DFT results

According to r2SCAN on HSE06 geometries, W_Ti in rutile TiO2 (charge 0, spin 1, about Cs symmetry, nucleus: Ti with 6 O at 1.93 to 2.00 Å, 3.56 Å from the atom with the most spin) (remark: not checked against measurements) has a ⁴⁷Ti QCC of -8.53 MHz. At the DD-PBE0 on HSE06 geometries level, Pd_Ti in tetragonal TiSrO3 (charge -1, spin 1/2, about C1 symmetry, nucleus: Ti with 6 O at 1.80 to 2.06 Å, 3.91 Å from the atom with the most spin) (remark: not checked against measurements; some of the distortion may be the host's own) shows a ⁴⁷Ti QCC of -26.2 MHz.